Formula & Case & Theory & Remark & Binding energy (positive if bound) relative to a free NH2 radical (charge 0 before and after) [eV] & Binding energy (positive if bound) relative to a free NH2 radical (Fermi level at the VBM of Si0.75Ge0.25) [eV] & Binding energy (positive if bound) relative to a free NH2 radical (Fermi level at mid-gap of Si0.75Ge0.25) [eV] & Binding energy (positive if bound) relative to a free NH2 radical (Fermi level at the CBM of Si0.75Ge0.25) [eV] \\
\hline
Si dangling bond (backed by two Ge and one O) with added NH2 near the interface of HfO2/SiO2 on Si0.75Ge0.25(001) strained to Si & 0.4 Å inside Si$_{0.75}$Ge$_{0.25}$ from its lower (001) interface with SiO$_2$ (interface 4) & HSE06 & one site in one model; the site was built around H, so may be tight; a lower structure may be missing; not checked against measurements & 4.28 & 4.28 & 4.28 & 4.06 \\